Computed values

PdSeS [P21/c], neutral Se vacancy, 24-atom cell / rev-vdW-DF2 / mean radial shift ⟨Δr⟩ of the defect's first neighbours (negative if inward): -0.236 Å / largest displacement magnitude among host-lattice atoms: 0.637 Å
TiMoS₄ [P6̄m2], neutral molybdenum-on-sulfur antisite defect (next to 3 Mo), supercell size: 24 atoms / rev-vdW-DF2 / mean radial shift ⟨Δr⟩ of the defect's first neighbours (negative if inward): -0.160 Å / largest displacement magnitude among host-lattice atoms: 0.277 Å